Computed values

According to r2SCAN+rVV10, Cd2TeI2 [P3m1] has a ΔH_f of -0.53 eV atom⁻¹.

At the r2SCAN+U+rVV10 level, Tl2CoPdCl6 [P4/mmm] shows a computed lowest direct bandgap of 0.98 eV.